## AuGaTe2 (R-3m), under 2 GPa pressure
DFT (PBE) results
cell parameter a: 4.109 Å
length of lattice vector c: 19.82 Å
density: 8.952 g/cm3
mean NN distance: 2.887 Å
minimum first-shell distance around Au: 2.886 Å
longest Au–neighbour distance in the first coordination sphere: 2.887 Å

## ordered W0.5Mo0.5Si2 (P4/mmm)
DFT (PBEsol) results
cell parameter a: 3.198 Å
length of lattice vector c: 7.821 Å
density: 8.141 g/cm3
mean NN distance: 2.592 Å
minimum first-shell distance around Si: 2.574 Å
longest Si–neighbour distance in the first coordination sphere: 2.624 Å

## WMoSeTe3 (Pm), -1% biaxial strain in the (001) plane
PBE+D3(BJ) results
cell parameter a: 6.093 Å
b lattice parameter: 3.396 Å
length of lattice vector c: 13.50 Å
density: 8.815 g/cm3
mean NN distance: 2.684 Å
minimum first-shell distance around Mo: 2.613 Å

## WMoS3Te (P3m1), -1.5% biaxial strain in the (0001) plane
PBE+D3(BJ) results
cell parameter a: 3.183 Å
length of lattice vector c: 12.51 Å
density: 7.615 g/cm3
mean NN distance: 2.453 Å
minimum first-shell distance around Te: 2.702 Å
longest Te–neighbour distance in the first coordination sphere: 2.702 Å

## Mo4SSe7 (Pm), -1% uniaxial strain along [100]
r2SCAN+D3(BJ) results
cell parameter a: 5.630 Å
b lattice parameter: 3.292 Å
length of lattice vector c: 12.97 Å
density: 6.691 g/cm3
mean NN distance: 2.487 Å
minimum first-shell distance around Mo: 2.396 Å

## Sn2GeSiTe8 (Pmmm)
DFT (r2SCAN) results
cell parameter a: 4.239 Å
b lattice parameter: 9.603 Å
length of lattice vector c: 9.639 Å
density: 5.751 g/cm3
mean NN distance: 2.813 Å

## LiBiGe2O6 (P4/mmm)
DFT (PBE) results
cell parameter a: 3.773 Å
length of lattice vector c: 7.675 Å
density: 6.946 g/cm3
mean NN distance: 2.035 Å
minimum first-shell distance around Ge: 1.820 Å
longest Ge–neighbour distance in the first coordination sphere: 2.018 Å

## Ba2RuTaO6 (P4/mmm), +3% equibiaxial strain in (001)
DFT (PBE) results
cell parameter a: 4.218 Å
length of lattice vector c: 8.023 Å
density: 7.591 g/cm3
mean NN distance: 2.195 Å
minimum first-shell distance around Ru: 2.063 Å
longest Ru–neighbour distance in the first coordination sphere: 2.109 Å

## ordered InGa0.5Al0.5O3 (R3), -1.6% equibiaxial strain in (0001)
DFT (PBE) results
cell parameter a: 5.206 Å
length of lattice vector c: 14.13 Å
density: 6.345 g/cm3
mean NN distance: 1.981 Å
minimum first-shell distance around Al: 1.931 Å
longest Al–neighbour distance in the first coordination sphere: 1.977 Å

## ordered MnGa0.5Al0.5Ge (P4mm), -0.8% equibiaxial strain in (110)
DFT (PBEsol) results
cell parameter a: 3.872 Å
length of lattice vector c: 5.746 Å
density: 6.782 g/cm3
mean NN distance: 2.491 Å
minimum first-shell distance around Ge: 2.485 Å
longest Ge–neighbour distance in the first coordination sphere: 2.759 Å

## V6CoCu (P-6m2)
DFT (PBE) results
cell parameter a: 5.202 Å
length of lattice vector c: 4.446 Å
density: 6.823 g/cm3
mean NN distance: 2.576 Å

## TlPbI2Br (P4/mmm), at 3 GPa
DFT (PBEsol) results
cell parameter a: 5.969 Å
length of lattice vector c: 5.557 Å
density: 6.250 g/cm3
mean NN distance: 3.121 Å
minimum first-shell distance around I: 2.985 Å
longest I–neighbour distance in the first coordination sphere: 2.985 Å